Calculated properties

- gas-phase dissociative electron attachment e⁻ + AlCl2(NHtBu) → AlCl(NHtBu) + Cl⁻: r2SCAN-D4//ωB97X-D3(BJ) (remark: not checked against measurements) 0 K thermochemical limit for the reaction 1.39 eV
- dissociation of an isolated WOS2 molecule into WOS and S⁻ upon capture of a free electron: r2SCAN-D4//ωB97X-D3(BJ) (remark: not checked against measurements; a ground state's spin is unsure) 0 K thermochemical limit for the reaction 2.67 eV
- the gas-phase dissociative ionization e⁻ + AlCl → Al + Cl⁺ + 2 e⁻: r2SCAN-D4//ωB97X-D3(BJ) (remark: not checked against measurements) 0 K thermochemical limit for the reaction 18.17 eV
- gas-phase dissociative ionization e⁻ + Ti(iPr)Cl3 → Ti(iPr)Cl2 + Cl⁺ + 2 e⁻: PBE0-D3(BJ)//ωB97X-D3(BJ) (remark: not checked against measurements) 0 K thermochemical limit for the reaction 17.19 eV
- the gas-phase ion-pair formation e⁻ + W(CO)4(PF3) → W(CO)4⁺ + PF3⁻ + e⁻: PBE0-D3(BJ)//ωB97X-D3(BJ) (remark: not checked against measurements) 0 K thermochemical limit for the reaction 10.27 eV
- gas-phase dissociative ionization e⁻ + SiCl3(NMe2) → SiCl3 + NMe2⁺ + 2 e⁻: r2SCAN-D4//ωB97X-D3(BJ) (remark: not checked against measurements; a ground state's spin is unsure; the ion is taken intact, though it has a lower isomer) 0 K thermochemical limit for the reaction 12.38 eV
- the gas-phase ion-pair formation e⁻ + InH(OH2) → In(OH2)⁺ + H⁻ + e⁻: PBE0-D3(BJ)//ωB97X-D3(BJ) (remark: not checked against measurements) 0 K thermochemical limit for the reaction 7.00 eV
- gas-phase EI fragmentation BrNO + e⁻ → [NBr]⁺ + O + 2e⁻: CCSD(T)//ωB97X-D3(BJ) (remark: not checked against measurements) 0 K thermochemical limit for the reaction 15.77 eV
- the gas-phase dissociative ionization e⁻ + CF3CHFCF3 → CF3CHCF3 + F⁺ + 2 e⁻, parent molecule: 1,1,1,2,3,3,3-heptafluoropropane: ωB97M-V//ωB97X-D3(BJ) 0 K thermochemical limit for the reaction 22.09 eV
- the gas-phase ion-pair formation e⁻ + GaMe2(SH) → GaMe(SH)⁺ + CH3⁻ + e⁻: CCSD(T)//ωB97X-D3(BJ) (remark: not checked against measurements) 0 K thermochemical limit for the reaction 9.80 eV
- the gas-phase dissociative ionization e⁻ + P(NH2) → P + NH2⁺ + 2 e⁻: r2SCAN-D4//ωB97X-D3(BJ) (remark: not checked against measurements; a ground state's spin is unsure) 0 K thermochemical limit for the reaction 14.19 eV
- gas-phase dissociative electron attachment e⁻ + Hf(MeCp)2Me(OMe) → Hf(MeCp)2Me + OCH3⁻: B2GP-PLYP-D3(BJ)//ωB97X-D3(BJ) (remark: not checked against measurements) 0 K thermochemical limit for the reaction 3.24 eV
- the gas-phase dissociative ionization e⁻ + InClI → InI⁺ + Cl + 2 e⁻: PBE0-D3(BJ)//ωB97X-D3(BJ) (remark: not checked against measurements) 0 K thermochemical limit for the reaction 10.79 eV
- reaction W(NO)(g) + e⁻ → W⁺(g) + NO⁻(g) + e⁻: ωB97M-V//ωB97X-D3(BJ) (remark: not checked against measurements; unsure, as CCSD(T) disagrees; a ground state's spin is unsure; spin-contaminated) 0 K thermochemical limit for the reaction 10.14 eV
- gas-phase DEA reaction InH2(OH) + e⁻ → InH(OH)⁻ + H: r2SCAN-D4//ωB97X-D3(BJ) (remark: not checked against measurements) 0 K thermochemical limit for the reaction 1.18 eV
- gas-phase EI fragmentation RuClBr3 + e⁻ → [RuClBr2]⁺ + Br + 2e⁻: PBE0-D3(BJ)//ωB97X-D3(BJ) (remark: not checked against measurements; a ground state's spin is unsure) 0 K thermochemical limit for the reaction 11.18 eV
- the gas-phase dissociative ionization e⁻ + RuF(CO)2 → RuF(CO) + CO⁺ + 2 e⁻: r2SCAN-D4//ωB97X-D3(BJ) (remark: not checked against measurements) 0 K thermochemical limit for the reaction 16.48 eV
- dissociation of an isolated TaClBr molecule into TaCl and Br⁻ upon capture of a free electron: r2SCAN-D4//ωB97X-D3(BJ) (remark: not checked against measurements; includes a large, rough spin-orbit shift; a ground state's spin is unsure) 0 K thermochemical limit for the reaction 1.47 eV
- gas-phase EI fragmentation pathway TiCl(OH)2 + e⁻ → Ti(OH)2 + Cl⁺ + 2e⁻: r2SCAN-D4//ωB97X-D3(BJ) (remark: not checked against measurements) 0 K thermochemical limit for the reaction 18.00 eV
- gas-phase DEA reaction WOI + e⁻ → WO⁻ + I: B2GP-PLYP-D3(BJ)//ωB97X-D3(BJ) (remark: not checked against measurements; includes a large, rough spin-orbit shift) 0 K thermochemical limit for the reaction 2.34 eV
- the gas-phase dissociative ionization e⁻ + GeH2(AsH3) → GeH2 + AsH3⁺ + 2 e⁻: PBE0-D3(BJ)//ωB97X-D3(BJ) (remark: not checked against measurements) 0 K thermochemical limit for the reaction 10.50 eV
- gas-phase dissociative electron attachment e⁻ + SnF4(OMe2) → SnF4⁻ + Me2O: B2GP-PLYP-D3(BJ)//ωB97X-D3(BJ) (remark: not checked against measurements) 0 K thermochemical limit for the reaction -1.52 eV
- gas-phase EI fragmentation MoF3Cl3 + e⁻ → [MoF2Cl3]⁺ + F + 2e⁻: B2GP-PLYP-D3(BJ)//ωB97X-D3(BJ) (remark: not checked against measurements) 0 K thermochemical limit for the reaction 12.30 eV
- gas-phase EI fragmentation pathway GaO2 + e⁻ → GaO + O⁺ + 2e⁻: PBE0-D3(BJ)//ωB97X-D3(BJ) (remark: not checked against measurements) 0 K thermochemical limit for the reaction 16.85 eV
- gas-phase EI fragmentation pathway PtF3 + e⁻ → PtF2 + F⁺ + 2e⁻: CCSD(T)//ωB97X-D3(BJ) (remark: not checked against measurements) 0 K thermochemical limit for the reaction 19.50 eV
- gas-phase dissociative electron attachment e⁻ + GaMe2(CF3) → GaMe2⁻ + CF3: ωB97M-V//ωB97X-D3(BJ) (remark: not checked against measurements) 0 K thermochemical limit for the reaction 2.38 eV
- the gas-phase ion-pair formation e⁻ + Ti(OEt)3 → Ti(OEt)2⁺ + OEt⁻ + e⁻: r2SCAN-D4//ωB97X-D3(BJ) (remark: not checked against measurements) 0 K thermochemical limit for the reaction 9.21 eV
- gas-phase DEA reaction CClBrI + e⁻ → CClI⁻ + Br: CCSD(T)//ωB97X-D3(BJ) (remark: not checked against measurements) 0 K thermochemical limit for the reaction 0.34 eV
- neutral loss of H2O on electron ionization of gaseous Ni(CO)2(OH2) (products: Ni(CO)2⁺ + H2O + 2 e⁻): r2SCAN-D4//ωB97X-D3(BJ) (remark: not checked against measurements; the double hybrid and the other functionals disagree) 0 K thermochemical limit for the reaction 9.00 eV
- the gas-phase dissociative electron attachment e⁻ + SiF2(OMe) → SiF2 + OCH3⁻: CCSD(T)//ωB97X-D3(BJ) (remark: not checked against measurements) 0 K thermochemical limit for the reaction 1.34 eV
- the gas-phase dissociative ionization e⁻ + TiCl(NH2)2 → Ti(NH2)2 + Cl⁺ + 2 e⁻: ωB97M-V//ωB97X-D3(BJ) (remark: not checked against measurements) 0 K thermochemical limit for the reaction 18.02 eV
- P(SiH3)⁻ + SiH3⁺ ion-pair channel of gas-phase P(SiH3)2 under electron impact: ωB97M-V//ωB97X-D3(BJ) (remark: not checked against measurements) 0 K thermochemical limit for the reaction 9.28 eV